Simulation summary

Within PBEsol, the (11-20) Ge3C surface [P63mc, No. 186] (7.3 Å thick) is found to have an electron affinity χ of 4.09 eV.
A (10-10) film of TaNbN2 (about 10 Å thick, with P for the outermost N) was studied in PBEsol, where its E_vac − EF equals 4.97 eV.
Within PBEsol, the (001) surface of ZrTiSi4 [P2/c] (4.3 Å film) is found to have a calculated electronic band gap of 0.00 eV.
Within rVV10, the (001) NbTi2N3 surface [I4/mmm, No. 139] (12.8 Å thick) is found to have an electronic density of states near the Fermi level (within about 0.2 eV) of 0.488 states/eV per atom.
Within PBEsol, GaIn3O6 [R3, No. 146] is found to have a static dielectric constant ε0 of 13.8.
Within PBEsol, HfIn2SiO7 [Cm, No. 8] is found to have a calculated electronic band gap of 2.55 eV.
Within PBE, Bi4CdZnO12 [Pm, No. 6] is found to have a formation energy per atom of -0.80 eV/atom.
A 2D sheet of W3Se5S was studied in r2SCAN (remark: doubtful: the cell and its end members may not have kept one structure), where its enthalpy of mixing from the two-dimensional end members WS2 and WSe2 of the same structure type equals 0.508 meV atom⁻¹.
Within optB88-vdW, ZnAuHf4 [C2/m, No. 12] (remark: doubtful: it includes the strain energy of another functional's geometry) is found to have a formation energy per atom of -0.33 eV/atom.
Ta3NbS8 [C2/m] was studied in r²SCAN+rVV10 (remark: doubtful: it includes the strain energy of another functional's geometry), where its formation energy per atom equals -1.23 eV/atom.
Within PBEsol+D3(BJ), Na4SiGeO6 [Cm, No. 8] (remark: doubtful: it includes the strain energy of another functional's geometry) is found to have a formation energy per atom of -2.16 eV/atom.
An aluminum atom occupying a silicon lattice site (next to 1 Ge and 3 Si) in GeSi3 [P3m1, No. 156] (on 1 of 27 sublattice sites) was studied in MS2 (remark: doubtful: it includes the strain energy of another functional's geometry), where its substitutional energy equals 0.68 eV.